First-principles data

N(CH3)2_ads + HCOOH_ads → HN(CH3)2_ads + HCOO_ads over W(110) by optB88-vdW//rev-vdW-DF2 (remark: the same calculation in rev-vdW-DF2 missed its lab check) => activation energy relative to the separately adsorbed reactants 0.51 eV
the reaction Mo(CH3)Cl4* + H* → MoCl4* + CH4* on Mo(321) by optB88-vdW//rev-vdW-DF2 (remark: the same calculation in rev-vdW-DF2 missed its lab check; the barrier may be far too high, as the path may not begin at the reactant's lowest pose) => activation energy relative to the separately adsorbed reactants 1.50 eV
the reaction TiCl4* + H* → TiCl3* + HCl* on Al-terminated Al3Ti(110) by RPBE//rev-vdW-DF2 => activation energy relative to the separately adsorbed reactants 1.62 eV
Ir(CH2CHCH2)(CO)3* + H* → Ir(CO)3* + CH3CHCH2* step on the (211) surface of Ir by rev-vdW-DF2 (remark: this method missed its lab check; a lower minimum lies just before the saddle; only an estimate, as no saddle converged) => activation energy relative to the separately adsorbed reactants 0.58 eV
the reaction CH2CHCCH2O* + O* → CHCHCCH2O* + OH* on Ru(10-15) by rev-vdW-DF2 (remark: this method missed its lab check) => activation energy relative to the separately adsorbed reactants 1.41 eV
reaction HCl* + O* → OH* + Cl* on Si-terminated CoSi2(111) by r²SCAN+rVV10//rev-vdW-DF2 (remark: the same calculation in rev-vdW-DF2 missed its lab check) => activation energy relative to the separately adsorbed reactants 0.04 eV
the reaction TiCl* + H* → Ti* + HCl* on Si-terminated C49-TiSi2(021) (axes a < c < b) by r²SCAN+rVV10//rev-vdW-DF2 (remark: the same calculation in rev-vdW-DF2 missed its lab check) => activation energy relative to the separately adsorbed reactants 2.73 eV
surface reaction RhCl(CO)2(ads) + B(ads) → Rh(CO)2(ads) + BCl(ads) on Rh(111) bearing 23.8 preadsorbed B per nm², lateral cell area: 1.01 nm² by RPBE//rev-vdW-DF2 (remark: the surface itself rearranges; an adsorbed state may be short-lived; it may split as it lands; the layer has a lower arrangement that the search missed; the barrier may be too high, as the path starts above the reactants' lowest state; the layer rearranges into a lower form than its reference) => activation energy relative to the separately adsorbed reactants 2.21 eV
surface reaction Al(C2H5)3* + Ti(CH3)Cl3* → Al(C2H5)3Cl* + Ti(CH3)Cl2* on the Al-terminated γ-TiAl(110) surface by rev-vdW-DF2 (remark: this method missed its lab check; the saddle is only one stage's, and another may be higher; DFT didn't follow the whole path) => activation energy relative to the separately adsorbed reactants 0.76 eV
elementary step TaBr5(ads) + H(ads) → TaBr4(ads) + HBr(ads) on the Si-terminated (10-12) surface of TaSi2 by rev-vdW-DF2 (remark: this method missed its lab check; the barrier may be far too high, as the path may not begin at the reactant's lowest pose) => activation energy relative to the separately adsorbed reactants 1.27 eV
reaction RhF6* + Si* → RhF5* + SiF* on Si-terminated MnP-type RhSi(011) (axes b < a < c) by RPBE//rev-vdW-DF2 (remark: the path may rise further; a lower minimum lies just before the saddle; only an estimate, as no saddle converged) => activation energy relative to the separately adsorbed reactants 0.10 eV
reaction IrCl3* + Si* → IrCl2* + SiCl* on Si-terminated IrSi(011) (axes b < a < c) by RPBE//rev-vdW-DF2 (remark: a bond is so stretched that an adsorbate may be little more than its pieces; the surface itself rearranges; a lower path, on which other bonds change too, may exist; the path may not begin at the reactant's pose) => activation energy relative to the separately adsorbed reactants 0.10 eV
CH2C(O)CHO* + O* → CH2C(O)CO* + OH* step on the (111) surface of Cu by optB88-vdW//rev-vdW-DF2 (remark: the same calculation in rev-vdW-DF2 missed its lab check) => activation energy relative to the separately adsorbed reactants 1.30 eV
reaction dmap* + CH3OH* → Hdmap* + CH3O* on Ni(111), Hdmap: 1-dimethylamino-2-propanol, dmap: 1-dimethylamino-2-propoxide by rev-vdW-DF2 (remark: this method missed its lab check) => activation energy relative to the separately adsorbed reactants 0.47 eV
the reaction Si2H6* + I* → SiH3SiH2* + HI* on Si-terminated TiSi(210) (axes b < c < a) by RPBE//rev-vdW-DF2 (remark: an adsorbate has partly split; the barrier may be far too high, as the path may not begin at the reactant's lowest pose; only an estimate, as no saddle converged) => activation energy relative to the separately adsorbed reactants 2.04 eV
ε-TaN(10-11) surface reaction Ta(NH2)Cl(ad) + H(ad) → Ta(NH2)(ad) + HCl(ad) (N termination) by RPBE//rev-vdW-DF2 (remark: freeing the products takes more than this barrier; only an estimate, as no saddle converged; a reactant or product has no intact minimum) => activation energy relative to the separately adsorbed reactants 3.09 eV
the reaction C2H5* + O* → CH3CH* + OH* on Co(0001) by rev-vdW-DF2 (remark: this method missed its lab check) => activation energy relative to the separately adsorbed reactants 1.15 eV
reaction Pt(MeCp)(CH3)3* + O* → Pt(MeCp)(CH2)(CH3)2* + OH* on Pt(111) by optB88-vdW//rev-vdW-DF2 (remark: the same calculation in rev-vdW-DF2 missed its lab check) => activation energy relative to the separately adsorbed reactants 1.30 eV
AlH3Cl* + RhCl2* → AlH2Cl* + RhHCl2* on RhAl(110) (Al/Rh termination) by rev-vdW-DF2 (remark: this method missed its lab check; only an estimate, as no saddle converged; further bonds break past the saddle) => activation energy relative to the separately adsorbed reactants 0.71 eV